First-principles data

We ran r²SCAN on HSE06 geometries on the point defect Os<sub>Mg</sub> in rock-salt MgO (charge -1, spin 1/2, about D4h symmetry, nucleus: Mg with 6 O at 1.90 to 2.13 Å, 4.33 Å from the atom with the most spin, mean of 2 alike) (remark: the isotropic part lacks core polarization) and found that its isotropic hyperfine constant a(²⁵Mg) is -10.7 MHz and its anisotropic ²⁵Mg hyperfine coupling constant b (A∥ = a + 2b) is -0.55 MHz.
We ran r²SCAN + one-dimensional multiphonon theory with HSE06 coupling on Sn on Ga's site next to a vacancy of In in InGaZnO4 (P2/m) (with its cations ordered, on the In site with 6 O neighbours at a mean 2.19 Å, net spin 2 μB at charge 0 and 1 μB at charge -1) (remark: one charge is never the lowest (negative U); the same atoms are lower as another defect; from an extrapolated curve; such values missed their lab check badly, and real capture can be far faster) and found that its direct MPE electron capture cross section at 300 K (initial charge 0) is 1.1e-22 cm².
When interstitial F in amorphous In-Ga-Zn oxide (In:Ga:Zn = 1:3:2) (charge -1, as a fluoride ion, with F bonded to Zn at 1.95 Å, Ga at 1.98 Å) is calculated with r2SCAN meta-GGA (remark: a learned potential made the glass), the highest harmonic vibrational frequency of the defect atoms (host fixed) is 462 1/cm and the Bader charge on that F atom is -0.81 e.
When the band of the Hf-O stretch of O bonded to Hf and Mo (mixed with the antisymmetric Hf-O stretch of O bonded to three Hf and Mo; Mo-O stretch of O bonded to three Hf and Mo; one mode per cell) at the reacting site before the step O-MoO2Cl* + H2O → O-MoO2(OH)* + HCl (earlier: MoO2Cl2 binds at O-H and loses Cl as HCl) on OH-covered monoclinic HfO<sub>2</sub>(-111) (2.3 terminal OH nm⁻², 2.3 bridging OH nm⁻²) (simulation cell of 1.3 nm²) is calculated with r²SCAN+rVV10, the mean length of the bonds involved in the stretch is 2.197 angstrom and the longitudinal interatomic force constant (Cartesian IFC) of the bond is 2.7 eV/Å².
When a P atom (in ClP; bonded to Cl, and to 2 O of the surface) of reacted PCl3 (split into ClP (on O) and 2 × Cl (on Zr)) on hydroxylated monoclinic ZrO<sub>2</sub> (-111) facet with 4.5 μ-OH groups per nm² (θ = 0.75 nm⁻²) is calculated with PBEsol ΔSCF on r²SCAN+rVV10 geometries (remark: its lab check passed, but had no case like this; other products may be lower), the P 2p3/2 core ionization energy (relative to the vacuum level of the surface with no adsorbate, calibrated using one experimental peak) is 137.31 eV.
When an ordered monolayer of the amine C10H6F17N (R-NH2 → RNH2*, R = 1H,1H,2H,2H-perfluorodecyl) on bare WC(0001), ending in W (packing density 2.28 molecules/nm², 1 per supercell) is calculated with rev-vdW-DF2, the tail gauche bond count is 0 per cell, the average number of bonds anchoring the adsorbate to the surface is 1 per molecule and the adsorbate nitrogen to surface tungsten bond length is 2.33 angstrom.
When the reactant complex of the gas-phase protolysis Sc(Me-amd)3 + CH3OH → Sc(Me-amd)2(CH3O) + HMe-amd (singlet; HMe-amd: N,N'-dimethylacetamidine, Me-amd: N,N'-dimethylacetamidinate) is calculated with ωB97M-V//ωB97X-D3(BJ) (remark: not checked against measurements), the relative enthalpy ΔH at 298 K (isolated reactants taken as zero) is -52.8 kJ mol⁻¹.
We ran HSE06 on r²SCAN geometries on AlP (F-43m) with S replacing 1.56% of the P atoms (3.8×10²⁰ cm⁻³) (non-SOC calculation, ordered array of neutral impurities, host at its undoped r2SCAN lattice constants) (remark: not checked against measurements) and found that its electron–dopant scattering potential (rms matrix element × cell volume) for states 1.15 Å⁻¹ apart and 0.00 eV from the band edge is 71 eV Å³.
We ran PBEsol on r²SCAN geometries on Ge hopping between interstitial positions in tetragonal Ti<sub>2</sub>CN (I4<sub>1</sub>/amd, #141) (alloy with an ordered atomic arrangement) (remark: not checked against measurements) and found that its migration energy along [100] is 2.21 eV, its migration barrier within the (001) plane is 3.13 eV, its E<sub>m</sub> (3D) is 3.25 eV, its dissolution energy of Ge at the rate-limiting saddle point (reference: bulk germanium) is 10.70 eV, its relative energy of the true interstitial configuration, referenced to the most stable configuration with the atom on a host site is 1.42 eV and its migration barrier for purely interstitial diffusion, without occupying a host lattice site is 0.79 eV.
When an ordered monolayer of the amine C4H11N (R-NH2 → RNH2*, R = butyl) on clean niobium (110) surface (packing density 3.72 molecules/nm², 2 per supercell) is calculated with rev-vdW-DF2 (remark: this kind of calculation missed its lab check; such changes were mostly too negative), the ΔWF upon coating is -2.34 eV.
When the reaction HfI4* → HfI4(g) at the added Hf atom (originally bonded to 6 F) on HfF<sub>4</sub>(100) with an extra HfF<sub>4</sub> formula unit (cell area 1.52 nm²) is calculated with HSE06-D3(BJ)//r²SCAN+rVV10 (remark: not checked against measurements), the energy required for desorption of the etch product is 1.47 eV.
When an F atom (bonded to 3 La of the surface; F-surface La 2.46 to 2.59 Å) of reacted XeF2 (split into Xe (on La) and 2 × F (on La)) on clean (0001) surface of hexagonal La<sub>2</sub>O<sub>3</sub> (θ = 0.83 nm⁻²) is calculated with HSE06 ΔSCF on r²SCAN+rVV10 geometries (remark: its lab check passed, but had no case like this; other products may be lower; a little less sure, as it converged slowly), the F 1s core ionization energy (relative to the vacuum level of the surface with no adsorbate, calibrated using one experimental peak) is 689.03 eV.
We ran rev-vdW-DF2//r²SCAN+rVV10 on the reaction O-H* + (O)2GaMe* → (O)3Ga* + CH4 (later ligand exchange; following O-H* + GaMe3 → O-GaMe2* + CH4 and then O-H* + O-GaMe2* → (O)2GaMe* + CH4; the grafted Ga is bonded to two O and one OH of the surface) on hydroxylated α-Al2O3(0001), with 15.3 bridging OH per nm² (1.37 nm² cell) (remark: r2SCAN+rVV10 missed its lab check on barriers) and found that its activation energy is 1.57 eV and its reverse barrier from the adsorbed products is 1.22 eV.
When Sn(N(CH<sub>3</sub>)<sub>2</sub>)4(g) + CH<sub>3</sub>(g) → Sn(CH<sub>3</sub>NCH<sub>2</sub>)(N(CH<sub>3</sub>)<sub>2</sub>)3(g) + CH<sub>4</sub>(g) is calculated with ωB97X-D3(BJ), the distance between the C and H atoms of the reacting bond in the first reactant is 1.11 angstrom, the Mayer bond order of the first reactant's reacting carbon–hydrogen bond is 0.95, the net charge on the Sn atom in reactant 1 by Hirshfeld partitioning is 0.66 e and the Hirshfeld charge of the reaction-site C atom in the first reactant is -0.07 e.
When a metal with a share of the trapped electrons at interstitial H (charge -1; with two electrons trapped on metals) in a-In–Ga–Zn–O with cation ratio In:Ga:Zn = 1:2:1 is calculated with LAK on r²SCAN geometries (remark: such values missed their lab check; a learned potential made the glass; some sites may ionize in a larger cell; most sites include a lasting rearrangement of the glass; most sites are probably less stable than at charge +1), the average magnitude of C_Q(⁷¹Ga) over 17 such Ga sites is 21.8 MHz, the ⁷¹Ga QCC magnitude (C_Q), min. of 17 sites where the metal is Ga is 8.6 MHz, the highest gallium-71 quadrupolar coupling magnitude C_Q across 17 sites where the atom is gallium is 29.1 MHz and the 1σ scatter in the magnitude of C_Q(⁷¹Ga) over 17 sites occupied by Ga is 6.6 MHz.
When Li on Ga's site in GaAl7N8 (Cm) (an ordered alloy, with the pure elements as reservoirs) is calculated with r²SCAN with HSE06 band edges (remark: not checked against measurements), the defect formation energy with E<sub>F</sub> halfway between the VBM and CBM is 2.21 eV and the thermodynamically stable charge state at E<sub>F</sub> = E<sub>VBM</sub> + E<sub>g</sub>/2 is -2 e.